Simulation summary

At the r2SCAN+rVV10 level, ZnMn2SiS5 in P2_1 shows a volume of 21.2 Å³/atom.
According to hybrid DFT (HSE06), BaRu2O7 in Ama2 has a calculated energy gap of 0.48 eV.
According to hybrid DFT (HSE06), sodium zirconium oxide in C2/c has a net magnetization of 0.00 μB per atom.
At the r2SCAN+U level, Cu7PdO6 in C2/m shows a compression modulus of 139 GPa.